crystal, system, theory, remark, E_seg relative to the most stable bulk Ru site (negative = bound) [eV]
boundary diffusion of Ti in hcp Ru along the (20-21)[1-210] symmetric tilt boundary, -, DFT-PBEsol, the same calculation in r2SCAN missed its lab check, -0.50
"diffusion of Ar along the Ru(0001)–TiN(111) coincidence boundary, TiN being Ti-terminated", "16:13 coincidence cell, rotation angle 13.9°, TiN strained by 0.3% and 0.3%", DFT-r2SCAN, this method missed its lab check; an idealized interface, -1.87
N diffusion along the coincidence interface of Ru(0001) with Si-terminated 3C-SiC(111), "4:3 coincidence cell, rotation angle 30°, SiC strained by 1.4% and 1.4%", DFT-r2SCAN, this method missed its lab check; an idealized interface, -1.92
C diffusion along the coincidence interface of Ru(0001) with β-Si3N4(0001), "matched at 25:3 surface cells, rotated by 30°, Si3N4 strained by 2.6% and 2.6%", DFT-r2SCAN, this method missed its lab check; an idealized interface, -1.26
W diffusion along the coincidence interface of Ru(0001) with Ta-terminated WC-type TaN(0001), "matched at 16:13 surface cells, rotated by 13.9°, TaN strained by 2.2% and 2.2%", DFT-r2SCAN, "this method missed its lab check; an idealized interface; metastable, as the host can rebuild around the defect", -0.12